Calculated properties

FeCoPtNi (Pmmm, #47), -1.6% uniaxial strain along [001]; DFT (PBEsol); electronic DOS in a window of about ±0.2 eV centered on the Fermi energy: 0.736 states/eV per atom; spin polarization ratio near the Fermi energy: -48.15 %; max. atomic spin moment m$_{s}$: 2.881 Bohr magnetons; elastic strain energy: 2.497 meV/atom
TaMoSeTe$_{3}$, ultrathin sheet; rev-vdW-DF2; electronic DOS in a window of about ±0.2 eV centered on the Fermi energy: 0.762 states/eV per atom
RuPBr (P-6m2), at 1 GPa; r2SCAN meta-GGA; electronic DOS in a window of about ±0.2 eV centered on the Fermi energy: 0.369 states/eV per atom; spin polarization ratio near the Fermi energy: -11.12 %; max. atomic spin moment m$_{s}$: 2.940 Bohr magnetons
TaWN$_{2}$ (P$\bar{6}$m2, #187); revTPSS; electronic DOS in a window of about ±0.2 eV centered on the Fermi energy: 0.411 states/eV per atom; avg. Fermi velocity v$_{F}$: 5.499 10⁵ m/s
PbAl$_{2}$SnO$_{6}$ (R32, #155); DFT (PBE); electronic DOS in a window of about ±0.2 eV centered on the Fermi energy: 0.064 states/eV per atom
PtNiTe2 (P-3m1), +1.5% uniaxial strain along [1-100]; DFT (PBE); electronic DOS in a window of about ±0.2 eV centered on the Fermi energy: 0.646 states/eV per atom; elastic strain energy: 0.663 meV/atom; σ (uniaxial, tension positive): 0.803 GPa
EuSrS2 (P4/mmm); r2SCAN meta-GGA; electronic DOS in a window of about ±0.2 eV centered on the Fermi energy: 0.265 states/eV per atom; avg. Fermi velocity v$_{F}$: 1.297 10⁵ m/s; spin polarization ratio near the Fermi energy: 90.67 %; max. atomic spin moment m$_{s}$: 6.817 Bohr magnetons
ZrNbCN (R3m, #160), +3% uniaxial strain along [11-20]; DFT (PBEsol); electronic DOS in a window of about ±0.2 eV centered on the Fermi energy: 0.339 states/eV per atom; avg. Fermi velocity v$_{F}$: 6.593 10⁵ m/s; elastic strain energy: 12.65 meV/atom; σ (uniaxial, tension positive): 11.81 GPa
Co3NiC2 (Pm), -2.4% biaxial strain in the (001) plane; RPBE; electronic DOS in a window of about ±0.2 eV centered on the Fermi energy: 0.706 states/eV per atom; elastic strain energy: 10.61 meV/atom; mean in-plane stress (negative in compression): -7.299 GPa
Ga3AlN3P (P3m1); DFT (PBE); electronic DOS in a window of about ±0.2 eV centered on the Fermi energy: 0.051 states/eV per atom
Au$_{2}$I$_{3}$ (R$\bar{3}$c, #167); DFT (PBEsol); electronic DOS in a window of about ±0.2 eV centered on the Fermi energy: 0.824 states/eV per atom
KLiWCl$_{6}$ (F$\bar{4}$3m, #216); DFT (PBEsol); electronic DOS in a window of about ±0.2 eV centered on the Fermi energy: 0.970 states/eV per atom
Pt$_{4}$Ge$_{3}$Si$_{3}$ (P$\bar{6}$m2, #187); DFT (PBEsol); electronic DOS in a window of about ±0.2 eV centered on the Fermi energy: 0.356 states/eV per atom
InTaSe$_{4}$ (P$\bar{6}$m2, #187), at 2 GPa; PBE+D3(BJ); electronic DOS in a window of about ±0.2 eV centered on the Fermi energy: 0.807 states/eV per atom
Hg$_{2}$PCl (R3m, #160); optB88-vdW; electronic DOS in a window of about ±0.2 eV centered on the Fermi energy: 0.156 states/eV per atom; avg. Fermi velocity v$_{F}$: 3.780 10⁵ m/s
PdAuSn$_{8}$ (C222, #21), +3% biaxial strain in the (100) plane; DFT (PBE) (remark: doubtful); electronic DOS in a window of about ±0.2 eV centered on the Fermi energy: 0.474 states/eV per atom; elastic strain energy: 8.028 meV/atom